Calculated properties

the gas-phase protolysis Cu(P(CH3)3)(acac) + HCOOH → Cu(P(CH3)3)(HCOO) + Hacac (Hacac: acetylacetone (enol), acac: acetylacetonate) was studied in ωB97X-D3(BJ), where its change in entropy from reactants to products at 298 K and 1 bar equals 21.4 J/(mol K) and its ΔZPE_rxn equals 0.5 kJ/mol.
cubic SrTiO3 (Pm-3m) with Ta on 12.5% of the Ti sites (2.1×10²¹ cm⁻³) (periodic array of neutral dopants, at the undoped r2SCAN lattice, no spin-orbit coupling) was studied in LAK on r2SCAN geometries (remark: not checked against measurements; forms that distort the whole host were lower), where its impurity potential seen by electrons 0.09 eV from E_C at a crystal momentum transfer of 0.80 Å⁻¹ (rms matrix element × V_cell) equals 9 eV Å³.
Within transition-state theory on RPBE with r2SCAN+rVV10's prefactor, a single Ni adatom on Ag(100) (remark: the same calculation in r2SCAN+rVV10 missed its lab check on barriers) is found to have a surface-diffusion hop rate per path, lowest-barrier direction, 25 °C of 0.70 s⁻¹, a surface-diffusion hop rate per path, lowest-barrier direction, 100 °C of 260 s⁻¹, a surface-diffusion hop rate per path, lowest-barrier direction, 250 °C of 220000 s⁻¹ and a surface-diffusion hop rate per path, lowest-barrier direction, 400 °C of 9.3e+06 s⁻¹.
Nb_Ta in a-Ta75Si25 (mean value over the sites sampled) was studied in RPBE on r2SCAN geometries (remark: not checked against measurements; a learned potential made the glass), where its substitution energy with bulk Nb and bulk Ta as reference states equals -0.03 eV.
the aqueous cleavage of the Zr-N bond of ZrF3-NH2 (a cluster model of the oxidised surface of a nitride of Zr) by HF2⁻ (3 further explicit waters, etchant at 1 mol/L, a path on which the metal first binds the new group) was studied in PBE0-D3(BJ)/SMD//B3LYP-D4 (remark: this method missed its lab check; the change with temperature is unreliable; the metal has fewer neighbors than in many solids, so may react far more easily than its film; the metal may hold too few waters; ωB97M-V's barriers on metals are below measured ones), where its log₁₀(k_TST/s⁻¹) per bond (80 °C, [etchant] = 1 M) equals 5.8.
layered hexagonal (held flat) GaN with Mg on 16.7% of the cation sites and Si on 16.7% of the cation sites (clamped to the wurtzite phase's (0001) plane at 0% biaxial strain, one quasi-random Ga32Mg8Si8N48 cell) was studied in r2SCAN (remark: not checked against measurements), where its relative energy (wurtzite film = 0) equals 522.5 meV per formula unit.
Within r2SCAN+rVV10, the etch step (*N)2(*NH)SiF + HCl(g) → (*N)(*NH)SiClF + *NH (HCl breaking the Si-N back bond (to *N)) on amorphous Si3N4 substrate covered with NH2 at 4.3 per nm² and NH at 4.3 per nm² (reacting Si: initial d(Si-F) = 1.61 Å, d(Si-N) = 1.70, 1.78, 1.82 Å, 1.78 Å bond broken, 1.16 nm² supercell) (remark: a proton is already shared or passed in the adsorbed state; one patch of a glass that a learned potential made; one site of one small amorphous model; the surface is metastable, as it has a lower form) is found to have a zero-point vibrational energy (ZPVE) correction to the pre-reaction adsorption energy of 0.16 eV.
Within HSE06, an As vacancy near the heterointerface of In0.5Ga0.5As grown pseudomorphically on InP(001) (at a depth of 6.6 Å in the In0.5Ga0.5As from interface 1, with 2 Ga + 2 In as nearest neighbors) (remark: one site in one model; not converged with the cell's size; this method missed its lab check) is found to have an effective U for charge state 0 of -0.10 eV and an effective U for charge state -1 of 0.48 eV.